First-principles data

* HfTi4S10 (space group C2/m, monoclinic), -1.6% biaxial strain in the (001) plane: r²SCAN+rVV10 lattice constant a 20.99 Å, lattice constant b 3.408 Å, lattice constant c 8.454 Å, density 3.901 g/cm³, mean distance to the nearest neighbour 2.424 Å, shortest distance from S to its first shell of neighbours 2.405 Å
* Sc2AuGa3 (space group P3m1): PET-MAD-S 1.6 (machine-learned potential) formation energy -0.7 eV/atom
* Cd3ZnO4 (space group Pm, monoclinic), +5.4% shear strain between [001] and [010]: DFT (PBEsol) lowest optical phonon at the zone centre (negative if imaginary) 46.80 cm⁻¹
* SrLa2O4 (space group C2/m): r²SCAN+D3(BJ) density 5.752 g/cm³, mean distance to the nearest neighbour 2.297 Å, lattice constant a 21.29 Å, lattice constant b 4.058 Å, lattice constant c 5.743 Å, β of the conventional cell 91.86 °
* Mg2SSe (space group P-4m2, tetragonal), -1.2% uniaxial strain along [001]: PET-MAD-S 1.6 (machine-learned potential) volume 24 Å³/atom
* CdAl5 (space group P-1): MACE-MPA-0 (machine-learned potential) (remark: doubtful; without LO-TO splitting) highest zone-center phonon frequency 243 cm-1
* CoPdP (space group P4/nmm, tetragonal): r²SCAN+rVV10 volume 12 Å³/atom
* OsPdAs (space group F-43m): r2SCAN meta-GGA formation energy 0.1 eV/atom